Calculated properties

formula & system & theory & remark & result \\
\hline
SiO$_{2}$(101) (α-cristobalite, 4.9 single silanols/nm²) & reaction Sn-O-H* + ZrCl4 → Sn-O-ZrCl3* + HCl (next cycle's ligand exchange; following O-H* + SnCl4 → O-SnCl3* + HCl and then O-SnCl3* + H2O → O-SnCl2(OH)* + HCl and then O-SnCl2(OH)* + H2O → O-SnCl(OH)2* + HCl and then O-SnCl(OH)2* + H2O → O-Sn(OH)3* + HCl; the grafted Sn is bonded to one O and one OH of the surface), in-plane supercell area of 1.63 nm² & transition-state theory on RPBE//r2SCAN+rVV10 & r2SCAN+rVV10 missed its lab check on barriers; a lower path may exist; the starting surface has a lower form & base-10 log of the elementary-step rate constant, in s⁻¹, from the adsorbed initial state at 100 °C 1.0; base-10 log of the elementary-step rate constant, in s⁻¹, from the adsorbed initial state at 200 °C 3.6; base-10 log of the elementary-step rate constant, in s⁻¹, from the adsorbed initial state at 300 °C 5.3; base-10 log of the elementary-step rate constant, in s⁻¹, from the adsorbed initial state at 400 °C 6.6 \\
H-terminated Ge(001)-(2×1) except at the reaction site & reaction SnCl2(g) → SnCl2* (addition to dangling bonds; the Sn atom bridges the two sites) at the two atoms of one dimer (bare Ge and bare Ge), A = 2.56 nm² per surface cell & transition-state theory on HSE06-D3(BJ)//r2SCAN+rVV10 with a ωB97M-V cluster correction & r2SCAN+rVV10 missed its lab check on barriers; a barrierless path may exist; a lower path may exist & log10[k(300 °C)/s⁻¹], starting from the adsorbed state 3.6; log10[k(400 °C)/s⁻¹], starting from the adsorbed state 5.0; log10[k(500 °C)/s⁻¹], starting from the adsorbed state 6.1 \\